Computed values

When La<sub>3</sub>Ni<sub>4</sub>Al<sub>7</sub> in C2/m is calculated with DFT-r2SCAN, the nearest neighbours (Ni–Al) is 2.42 Å and the nearest neighbours (La–Ni) is 2.94 Å.

We ran DFT-r2SCAN on Li2OsO4 in P-1 and found that its nearest neighbours (Os–O) is 1.81 Å and its nearest neighbours (Li–O) is 1.92 Å.

When POCl<sub>3</sub> in Pnma is calculated with r2SCAN+rVV10, the nearest neighbours (P–O) is 1.46 Å and the nearest neighbours (P–Cl) is 1.99 Å.

When TaNbCAs in P-6m2 is calculated with DFT-r2SCAN, the nearest neighbours (Ta–C) is 2.21 Å, the nearest neighbours (Nb–C) is 2.24 Å, the nearest neighbours (Nb–As) is 2.67 Å and the nearest neighbours (Ta–As) is 2.67 Å.

We ran DFT-r2SCAN on BaSrHfNbO<sub>6</sub> in F-43m and found that its nearest neighbours (Nb–O) is 2.03 Å, its nearest neighbours (Hf–O) is 2.08 Å, its nearest neighbours (Ba–O) is 2.91 Å and its nearest neighbours (Sr–O) is 2.91 Å.

We ran DFT-r2SCAN on CaCo<sub>5</sub>As<sub>3</sub> in Cmcm and found that its nearest neighbours (Co–As) is 2.25 Å, its nearest neighbours (Co–Co) is 2.34 Å and its nearest neighbours (Ca–As) is 3.07 Å.

When MgNbB4 in P6/mmm is calculated with DFT-r2SCAN, the nearest neighbours (B–B) is 1.76 Å, the nearest neighbours (Nb–B) is 2.46 Å and the nearest neighbours (Mg–B) is 2.52 Å.

When Sr<sub>4</sub>Rh<sub>2</sub>TiO<sub>9</sub> in P321 is calculated with DFT-r2SCAN, the nearest neighbours (Ti–O) is 1.96 Å, the nearest neighbours (Rh–O) is 2.01 Å and the nearest neighbours (Sr–O) is 2.39 Å.